First-principles data

When NaCaNiH6 [F-43m] is calculated with r2SCAN, the volume per atom is 9.3 Å³/atom.